DFT results

Q: What does r2SCAN+rVV10 give for tetragonal Pt₃Te (space group I4/mmm)?
A: The bulk modulus is 74 GPa.

Q: What does r2SCAN+rVV10, against HSE06's band edges give for interstitial H in triclinic palladium disulfide (PdS₂) (space group P1̄)?
A: The defect's donor level, below the conduction-band bottom is 0.67 eV, the defect's acceptor level, above the valence-band top is 0.99 eV, the defect's deepest level, from the nearer band edge is 0.67 eV and the formation energy of interstitial H⁺ at the valence-band top is 0.57 eV.